DFT results

CdZnGeO4 in Imma, #74 by MACE-MPA-0 (machine-learned potential) → Voigt–Reuss–Hill shear modulus 44.77 GPa, polycrystalline Young's modulus (Hill) 121.1 GPa
YMn3V3Ge6 in P6mm by DFT (r2SCAN) → DOS within ~0.4 eV of EF 0.507 states/eV per atom, spin polarization P close to the Fermi level -13.01 %, largest on-site spin moment 2.667 Bohr magnetons
Fe5CoSe6 in P-3m1, #164, +1.5% axial strain along [11-20] at fixed cross-section by DFT (PBE) → mean NN distance 2.487 Å, shortest Se–neighbor distance in the first coordination shell 2.505 Å, longest Se bond length in the first coordination shell 2.613 Å
Lu2CoIn3 in P63/mmc, #194, uniaxially strained by +2.4% along [0001] by DFT (PBEsol) → net magnetization 0.0 μ_B/atom
Y3TaO7 in C2221, +2% uniaxial strain along [010] by DFT (PBE) → average electron effective mass 1.13 m_e
HoNi4As2 in P42/mnm, #136 by DFT (PBE) → lattice constant a 7.215 Å, c-axis length 3.778 Å
wurtzite cadmium selenide by DFT (LDA) → average electron effective mass 0.06 m_e; vs measured: electron mass 0.13 m_e (at Γ)
CuCd5O6 in P31m, #157 by DFT (PBEsol) → cell volume per atom 15 Å^3/atom